BiGeTe3 (space group R-3); HSE06; calculated smallest valence-to-conduction band separation at the same k-point 0.83 eV; calculated E_gap with SO coupling 0.16 eV